{"compound": "amorphous InGaZnO4 (cooled at 3 K/ps)", "system": "In atom (neighbours O at 2.06, 2.08, 2.14, 2.22 and 2.34 Å; nearest metal Ga at 3.03 Å; 4.93 Å from the defect) at an O vacancy holding one H (charge 0; as H on metal; the missing O was bonded to 2 In and 1 Zn; nearest metals In at 1.9 Å, In at 2.1 Å, Zn at 2.1 Å, Ga at 3.3 Å and Zn at 3.4 Å)", "method": "r²SCAN", "remark": "not checked against measurements; a learned potential made the glass; it may ionize in a larger cell; this method's Ga and In couplings were 30 to 70% too small in two measured radicals; the isotropic part lacks core polarization; this form is never the stable one in HSE06", "isotropic ¹¹⁵In hyperfine coupling [MHz]": 177, "principal ¹¹⁵In hyperfine value (smallest in size) [MHz]": 176, "principal ¹¹⁵In hyperfine value (middle in size) [MHz]": 176, "principal ¹¹⁵In hyperfine value (largest in size) [MHz]": 180}